| Crystal | System | Method | Remark | Thermodynamic energy threshold E_thr at 0 K [eV] |
|---|---|---|---|---|
| gas-phase dissociative ionization e⁻ + MoCp(CO)2 → MoCp(CO)⁺ + CO + 2 e⁻ | - | PBE0-D3(BJ)//ωB97X-D3(BJ) | not checked against measurements | 8.62 |
| the gas-phase dissociative electron attachment e⁻ + AsCl2(NHMe) → AsCl(NHMe) + Cl⁻ | - | ωB97M-V//ωB97X-D3(BJ) | not checked against measurements | -0.25 |
| gas-phase Ti(SH)⁺ production via e⁻ + Ti(SH)2 → Ti(SH)⁺ + SH + 2e⁻ | - | r2SCAN-D4//ωB97X-D3(BJ) | not checked against measurements | 10.53 |
| gas-phase dissociative ionization e⁻ + i-C3F7I → CF3CICF3⁺ + F + 2 e⁻ | parent molecule: heptafluoro-2-iodopropane | r2SCAN-D4//ωB97X-D3(BJ) | - | 13.56 |
| gas-phase dissociative ionization e⁻ + InMe(NH2)2 → InMe(NH2) + NH2⁺ + 2 e⁻ | - | ωB97M-V//ωB97X-D3(BJ) | not checked against measurements | 14.28 |
| gas-phase negative ion formation via e⁻ + GeFBr2 → GeFBr + Br⁻ | - | ωB97M-V//ωB97X-D3(BJ) | not checked against measurements | -2.03 |
| gas-phase dissociative electron attachment e⁻ + SiCl2(OiPr) → SiCl2⁻ + OiPr | - | PBE0-D3(BJ)//ωB97X-D3(BJ) | not checked against measurements | 1.81 |
| gas-phase TiCl(OH)2⁺ production via e⁻ + TiCl(OH)3 → TiCl(OH)2⁺ + OH + 2e⁻ | - | r2SCAN-D4//ωB97X-D3(BJ) | not checked against measurements | 12.32 |